Compound & Symmetry & Case & Method & Remark & Result \\
\hline
diamond (carbon) & - & Mg$_\text{C}$–H$_\text{i}$ center, charge +1, spin 1, about C3v symmetry, nucleus: Mg with 1 H at 1.58 Å and 10 C at 1.82 to 2.59 Å, part of the defect, 1.82 Å from the atom with the most spin & r2SCAN on HSE06 geometries & - & magnesium-25 quadrupole coupling constant eQV_zz/h 16.9 MHz; local spin population from Voronoi analysis 0.096 electrons \\
wurtzite gallium nitride & - & Mg$_\text{Ga}$–Mg$_\text{Ga}$ center, charge -1, spin 1/2, about Cs symmetry, nucleus: Mg with 4 N at 2.01 to 2.10 Å, part of the defect, 2.1 Å from the atom with the most spin & DD-PBE0 on HSE06 geometries & - & magnesium-25 quadrupole coupling constant eQV_zz/h 10.1 MHz; local spin population from Voronoi analysis 0.013 electrons \\
periclase (magnesium oxide) & - & Al$_\text{Mg}$–Vac$_\text{Mg}$ center, charge +1, spin 1, about C2v symmetry, nucleus: Mg with 6 O at 2.01 to 2.23 Å, 2.23 Å from the atom with the most spin, mean of 2 alike & HSE06 & - & magnesium-25 quadrupole coupling constant eQV_zz/h 6.35 MHz; EFG asymmetry parameter η 0.08; local spin population from Voronoi analysis 0.008 electrons; spin-up minus spin-down s occupation in the atom's PAW sphere -0.002 electrons; atomic p spin population ρ$_{p}$ (PAW sphere) 0.001 electrons; atomic d spin population ρ$_{d}$ (PAW sphere) 0.003 electrons \\
bixbyite indium oxide & Ia$\bar{3}$ & Mg$_\text{In}$–Zn$_\text{In}$ center, charge -1, spin 1/2, on the In site with 6 O at a mean 2.18 Å and the In site with 6 O at a mean 2.19 Å, about C1 symmetry, nucleus: Mg with 6 O at 2.10 to 2.18 Å, part of the defect, 2.18 Å from the atom with the most spin & DD-PBE0 on HSE06 geometries & this charge is never the stable one & magnesium-25 quadrupole coupling constant eQV_zz/h 5.75 MHz; local spin population from Voronoi analysis -0.005 electrons \\